DFT results

formula	symmetry	case	method	result	experimental value
Ga4TeSe2S	P3m1	-3% biaxial strain in the (0001) plane	PET-MAD-S 1.6+D3(BJ) (machine-learned potential)	elastic strain energy 17.39 meV per atom; mean in-plane stress σ_∥ (positive = tensile) -3.865 GPa	-
TaSr3LiO6	R-3c, No. 167	-	r²SCAN+D3(BJ)	B_0 105 GPa	-
CuPt-ordered GaInSb2	-	under an applied pressure of 8 GPa	DFT-PBEsol	lattice parameter a 4.276 Å; unit cell dimension c 21.07 Å; volumetric mass density 6.393 g/cm^3; average nearest-neighbor distance ⟨d_NN⟩ 2.584 Å; smallest first-neighbour distance of antimony 2.541 Å; d_max from Sb to its first coordination shell 2.699 Å	-
TiSnS3Se	-	sheet	r²SCAN+rVV10	work function Φ 5.99 eV	-
MgZnSSe	P3m1	+0.8% uniaxial strain along [0001]	DFT-PBEsol	average transverse strain -0.228 %	-
L10 ZnPd	P4/mmm, No. 123	+1.6% [001] uniaxial strain, lateral dimensions fixed	DFT-PBE	density of electronic states g(E) within roughly 0.2 eV on either side of the Fermi level 0.217 states/eV per atom; average Fermi velocity 11.60 10⁵ m/s	-
InAlN2	P3m1	-	GW (G0W0 from PBE)	calculated direct gap E_g,dir 1.816 eV	Al0.5In0.5N (alloy, wurtzite, P63mc): optical gap = 2.56 eV (film, sputtered on sapphire, degenerate n-type 10^20-10^21 cm-3, Burstein-Moss shifted)
NiFeO2	C2/m, No. 12	uniaxially strained by -1% along [010]	RPBE	calculated E_gap 0.00 eV	-